Computed values

According to DD-r²SCANH, BaHfAs2O8 (C2/m) has a calculated direct gap Eg,dir of 7.863 eV.
At the rVV10 level, TiP2O6F2 (P-3m1) (-0.75% biaxial strain in the (0001) plane) shows a calculated direct gap Eg,dir of 2.327 eV.